Q: What does HISS give for interstitial hydrogen near the interface of a HfO2 layer on Ga-terminated GaAs(001) (4.4 Å into the amorphous HfO2 from interface 2, the lower cation-terminated (001) face of GaAs against HfO2, bonded to 1 O at charge +1, bonded to 2 Hf at charge -1) (remark: one site in one model; one charge is only metastable; includes a wider rearrangement of the stack; the same calculation in HSE06 missed its lab check)?
A: The +1/-1 CTL relative to the GaAs VBM is 1.98 eV.

Q: What does HISS give for an As vacancy near the interface of Al2O3 on Ga-terminated GaAs(001) (1.7 Å into the GaAs from interface 1, the upper cation-terminated (001) face of GaAs against Al2O3, at a site bonded to 4 Ga) (remark: one site in one model; a metastable level in HSE06; the defect moves or rebonds away from this site; includes a wider rearrangement of the stack; a lower state of another sort isn't counted; not converged with the cell's size; the same calculation in HSE06 missed its lab check)?
A: The +1/0 CTL relative to the GaAs VBM is 1.10 eV.

Task: estimate the TASK result for an As vacancy near the heterointerface of Al0.25Ga0.75As grown pseudomorphically on GaAs(001) (9.2 Å into the GaAs from interface 1, at a site bonded to 4 Ga) (remark: one site in one model; the defect moves or rebonds away from this site; not converged with the cell's size; the same calculation in HSE06 missed its lab check).
Answer: -1/-3 CTL relative to the GaAs VBM 0.78 eV